Simulation summary

LaMnNiP2 (space group I-4m2) / DFT (r2SCAN) / net magnetization: 0.79 μB/atom
C10H8BiCl3N2 (space group No. 2) / r2SCAN+rVV10 / Pugh's ductility index (B/G): 2.30 / vl: 3.50 km/s / transverse elastic wave velocity vt: 1.83 km/s / vm: 2.05 km/s / Debye temperature: 260 K / κL,min: 0.72 W m-1 K-1
Ru4YP2 (space group No. 136) / DFT (r2SCAN) / ρλ along the worst axis: 18.2 ×10⁻¹⁶ Ω m²
LiBaAgGeS4 (space group I-4) / hybrid DFT (HSE06) / calculated band gap: 2.55 eV
Ta5ScC4 (space group No. 12) / DFT (r2SCAN) / interband part of Im ε(ω) at a photon energy of 3 eV: 13 / interband part of Im ε(ω) at a photon energy of 5 eV: 11
Rh3Ba2 (space group No. 164) / r2SCAN+rVV10 / formation energy per atom: -0.12 eV atom⁻¹
Cr5Te6 (space group No. 163) / DFT (r2SCAN) / spontaneous magnetization: 0.77 T / degree of spin polarisation at the Fermi energy: 100 %
TaLaO4 (space group No. 88) / DFT (r2SCAN) / formation energy per atom: -3.51 eV atom⁻¹
Dion–Jacobson layered perovskite Nb3Ca2RbO10 / DFT (r2SCAN) / electron DOS effective mass: 0.91 mₑ / effective conduction band density of states (300 K): 2.2e+19 cm⁻³ / energy separation to the next conduction band: 0.09 eV / hole effective mass mh*: 3.5 mₑ / density of states effective mass of holes: 9.3 mₑ / Nv at 300 K: 7.1e+20 cm⁻³
In3CoLa4 (space group No. 123) / DFT (r2SCAN) / spontaneous magnetization: 0.028 T / degree of spin polarisation at the Fermi energy: 10 %
Pt3PdAg2S8 (space group No. 10) / DFT (r2SCAN) / electric field gradient (EFG) Vzz at silver nuclei: -7.68 ×10²¹ V/m² / ηQ(Ag): 0.42
Pt2Ni5Sb (space group No. 69) / DFT (r2SCAN) / density of states at the Fermi level with spin-orbit coupling: 1.18 per eV per atom
W4Cr3 (space group P6/mmm) / DFT (r2SCAN) / W 5d partial density of states at the Fermi level per eV per W atom: 0.89 / Cr 3d partial density of states at the Fermi level per eV per Cr atom: 1.20
CaLaMgAg (space group P4mm) / DFT (r2SCAN) / modulus of elasticity in shear: 18.2 GPa / elastic modulus: 46.7 GPa / lateral contraction ratio ν: 0.28 / D_calc: 4.49 g cm⁻³ / hydrostatic bulk modulus: 36.1 GPa / elastic anisotropy index Aᵁ: 1.1
MoO2Br2 (space group No. 9) / r2SCAN + spin-orbit coupling / spin-orbit-induced spin splitting in the valence band: 34 meV / valence-band spin-splitting coefficient α: 0.26 eV Å / spin-orbit-induced spin splitting in the conduction band: 31 meV / spin-splitting strength α in the conduction band: 0.24 eV Å
RuCuO3F (space group No. 2) / DFT (r2SCAN) / modulus of elasticity in shear: 53.0 GPa / elastic modulus: 136 GPa / lateral contraction ratio ν: 0.29 / D_calc: 5.60 g cm⁻³ / hydrostatic bulk modulus: 93.9 GPa / elastic anisotropy index Aᵁ: 2.5
InHgCsBr4 (space group No. 12) / r2SCAN+rVV10 / formation energy per atom: -1.13 eV atom⁻¹
TlZnAlF6 (space group Imma) / DFT (r2SCAN) / formation energy per atom: -3.05 eV atom⁻¹
Mg2Na3H7 (space group No. 139) / DFT (r2SCAN) / formation energy per atom: -0.28 eV atom⁻¹
AgKTe (space group No. 194) / r2SCAN+rVV10 / NN Ag–Te separation: 2.76 Å / NN K–Ag separation: 3.61 Å
NiZrHfAs (space group No. 11) / DFT (r2SCAN) / perceptual lightness L*: 71 / CIE a*: 4 / CIE 1976 b* coordinate: 1 / C*: 4
V2PuCaO8 (space group No. 119) / hybrid DFT (HSE06) / calculated minimum direct band gap: 3.28 eV
NbRh6Pt2 (space group C2/m) / DFT (r2SCAN) / average partial charge on niobium by Bader partitioning: 1.57 e / average partial charge on rhodium by Bader partitioning: -0.08 e / average partial charge on platinum by Bader partitioning: -0.54 e
PtLiNaF6 (space group No. 163) / DFT (r2SCAN) / effective mass of electrons: 11.00 mₑ